Calculated properties

Q: What does harmonic transition-state theory on rev-vdW-DF2 give for the reaction N₂H₄* + O* → NH₂NH* + OH* on Ru(0001) precovered with 11.8 O per nm² (1.02 nm² cell) (remark: this method missed its lab check on clean surfaces' barriers; the barrier may be too low, as DFT didn't follow the whole path)?
A: The lg(k_f/s⁻¹) at 200 °C, site-normalised, unit coverages is 4.9, the lg(k_f/s⁻¹) at 300 °C, site-normalised, unit coverages is 6.3, the lg(k_f/s⁻¹) at 400 °C, site-normalised, unit coverages is 7.2 and the log10 k_b (s⁻¹ per site, unit coverages) at 300 °C is 4.3.